- ordered Ba0.5Sr0.5LaPt4 in #71, on the lattice of BaSrLa2Au8: WC electronic density of states near the Fermi level (within about 0.4 eV) 0.587 states/eV per atom
- CaY2Ag2Au in #107: MS-B86bl electronic density of states near the Fermi level (within about 0.4 eV) 0.644 states/eV per atom